DFT results

We ran DFT (LDA) on the (100) orthorhombic IrNiSi₂ surface [Pmn2₁] (d_slab = 3.5 Å) and found that its work function Φ is 4.67 eV. When the (112̄0) trigonal TiMoC surface [P3m1] (d_slab = 7.5 Å) is calculated with DFT (LDA), the work function Φ is 3.83 eV. When the (010) monoclinic ordered Hf₀.₅Zr₀.₅N surface [C2/m] (d_slab = 4.8 Å) is calculated with DFT (r2SCAN), the work function Φ is 3.40 eV. When the (101̄0) trigonal TiNi₂Al₃ surface [P3̄m1] (d_slab = 9.7 Å) is calculated with DFT (LDA), the work function Φ is 4.17 eV. We ran DFT (PBE) on the (001) orthorhombic W₂MoSi₆ surface [C222] (d_slab = 13.2 Å) and found that its work function Φ is 4.39 eV. When a (100) film of Na3Sn (about 10 Å thick, with Cd for the outermost Na) is calculated with PW91, the work function Φ is 3.26 eV. We ran DFT (PBEsol) on a (001) film of AgCuSn (about 13 Å thick, with Au for the outermost Sn) (remark: doubtful) and found that its work function Φ is 4.58 eV. We ran DFT (PBE) on the (010) surface of Hf4CN3 [C2/m] (6.5 Å film) and found that its work function Φ is 3.46 eV. Experiment gives TaC (Fm-3m) a work function of 3.93 eV (298 K). We ran DFT (PBE) on the (110) cubic TaC surface (d_slab = 14.3 Å) and found that its work function Φ is 4.07 eV. We ran DFT (r2SCAN) on the (101̄0) hexagonal W₂MoN₃ surface [P6̄2m] (d_slab = 12.9 Å) and found that its work function Φ is 4.64 eV. We ran DFT (r2SCAN) on the (110) Heusler TiFe₂Sn surface [Fm3̄m] (d_slab = 4.2 Å) (remark: doubtful) and found that its work function Φ is 4.23 eV. When the (100) orthorhombic TiSi surface [Cmmm] (d_slab = 5.4 Å) is calculated with DFT (PBEsol), the work function Φ is 3.95 eV. We ran r2SCAN+rVV10 on the (110) CsCl-type BeNi surface (d_slab = 5.5 Å) and found that its work function Φ is 5.16 eV. When the (100) tetragonal Li₂FeNiO₄ surface [I4̄m2] (d_slab = 5.9 Å) is calculated with DFT (LDA), the work function Φ is 4.42 eV. We ran DFT (PBEsol) on the (112̄0) CuPt-ordered In₀.₅Ga₀.₅Sb surface (d_slab = 6.7 Å) and found that its work function Φ is 4.62 eV. We ran DFT (PBEsol) on a (001) film of CoFe (about 8 Å thick ({110} on the underlying cubic axes), with Ru for the outermost Fe) and found that its work function Φ is 5.45 eV. We ran WC on the (101̄0) hexagonal HfSi surface [P6₃/mmc] (d_slab = 9.7 Å) and found that its work function Φ is 4.52 eV. We ran DFT (PBE) on the (100) orthorhombic WTa surface [Cmmm] (d_slab = 12.8 Å) and found that its work function Φ is 4.00 eV. When a (100)-oriented slab of ordered PtGe₀.₅Si₀.₅ (thickness ≈ 7 Å, indices referred to the ordered cell, Ti substituted for the outermost Ge) is calculated with DFT (PBE), the work function Φ is 4.28 eV. We ran DFT (PBEsol) on the (100) orthorhombic NiPtGeSi surface [Pmn2₁] (d_slab = 3.6 Å) and found that its work function Φ is 4.87 eV. When the (111) AuCu3-type LuGa₃ surface (d_slab = 9.6 Å) is calculated with DFT (r2SCAN), the work function Φ is 4.13 eV. We ran DFT (PBEsol) on a neutral V_{Te} center (site 1 of 6) in a sheet of InSb₃Te₆ (20-atom supercell) (remark: doubtful) and found that its work function Φ is 4.62 eV. We ran DFT (PBE) on the (010) surface of HfTiSi2 [P21/m] (7.4 Å film) and found that its work function Φ is 3.75 eV. We ran PBE+D4 on the (110) cubic Li₃Ag surface [Fm3̄m] (d_slab = 9.1 Å) and found that its work function Φ is 3.24 eV. When the (112̄0) rhombohedral Hf₂Ti₂C₃N surface [R3̄m] (d_slab = 4.7 Å) is calculated with DFT (LDA), the work function Φ is 3.73 eV. When a sheet of 2H-NbS2 [P63/mmc] (1 layer) is calculated with DFT (r2SCAN), the work function Φ is 6.21 eV. When the (100) orthorhombic YMn₂GeC surface [Cmcm] (d_slab = 3.7 Å) is calculated with DFT (PBEsol), the work function Φ is 4.00 eV. We ran DFT (LDA) on a Bi_{Pt} center in a sheet of PtSe₂ (8.33% Bi substitution) and found that its work function Φ is 5.23 eV. When the (100) orthorhombic PtPdSi₂ surface [Pmn2₁] (d_slab = 5.3 Å) is calculated with DFT (PBE), the work function Φ is 4.56 eV. We ran DFT (PBEsol) on the (11-20) surface of CSi3 [R3m] (6.6 Å film) and found that its work function Φ is 4.81 eV. When a (001)-oriented slab of ScS (about 8 Å thick, with indium in place of the outermost scandium) is calculated with DFT (LDA), the work function Φ is 4.48 eV. When the (001) B1 ScN surface (d_slab = 9.0 Å) is calculated with DFT (LDA), the work function Φ is 3.83 eV.